| crystal | space group | functional | color coordinate L* | a* coordinate in CIELAB color space | CIELAB b* (+ yellow, − blue) | chroma C* |
|---|---|---|---|---|---|---|
| Sn6V6Er | P6/mmm | DFT (r2SCAN) | 73 | 2 | 3 | 3 |
| RuErGe | Pnma | DFT (r2SCAN) | 74 | 1 | 1 | 2 |
| InCu2La2 | Cmmm | DFT (r2SCAN) | 79 | -3 | 3 | 5 |
| ZnCuNi | C2/c | DFT (r2SCAN) | 82 | 2 | 2 | 3 |
| InPt3Na2 | R-3m | DFT (r2SCAN) | 81 | -1 | 3 | 3 |
| Y2Pt4ZnGe3 | P-4m2 | DFT (r2SCAN) | 73 | 5 | 5 | 7 |
| YMnB | P4/nmm | r2SCAN+rVV10 | 71 | 4 | 5 | 7 |
| Pd3IrMg4 | P4/mmm | DFT (r2SCAN) | 82 | 3 | 5 | 6 |
| AuAg3Sc4 | P4/mmm | DFT (r2SCAN) | 64 | 12 | -3 | 13 |
| Au2ScBaSb2 | P-3m1 | r2SCAN+rVV10 | 74 | 2 | 4 | 4 |
| Rh4ZrSc3 | R-3m | DFT (r2SCAN) | 70 | 7 | 11 | 13 |
| Al4Ag3MgSr2 | P-4m2 | DFT (r2SCAN) | 86 | -4 | 22 | 22 |